Calculated properties

When ordered Mg-for-In substitution (1 per 8 In sites) in indium phosphide (F-43m) (charge-neutral In7MgP8 cell with F-43m symmetry, under [111] uniaxial tensile stress, remaining stresses zero) is calculated with r2SCAN, the d(In–P) of the most stretched bond at tensile strain ε = 12.5% is 2.800 Å, the d(In–P) of the most stretched bond at tensile strain ε = 15% is 2.894 Å, the d(In–P) of the most stretched bond at tensile strain ε = 16.6% is 2.999 Å, the d(In–P) of the most stretched bond at tensile strain ε = 17.5% is 3.056 Å, the d(In–P) of the most stretched bond at tensile strain ε = 18.1% is 3.123 Å and the d(In–P) of the most stretched bond at tensile strain ε = 18.8% is 3.286 Å.

When the ligand transfer F* + HBr → Br* + HF, which hands Br to a top Al atom (originally bonded to 5 F) on 5-fold site of α-AlF3(01-12) (periodic surface cell, 1.92 nm² in area) is calculated with ωB97M-V//r²SCAN+rVV10 (remark: not checked against measurements), the lowest bound-state energy found, referenced to the separated reactants is -1.18 eV.